DFT results

- a-InGaZnO (In:Ga:Zn = 10:1:1), O atom (neighbours In at 2.07 Å (which has 5 O), In at 2.15 Å (6 O), In at 2.19 Å (6 O)), defect-free, quenched sample 2: r2SCAN ΔSCF (remark: not checked against measurements; a learned potential made the glass) core-level O 1s binding-energy shift (relative to its element's mean in the defect-free film) -0.50 eV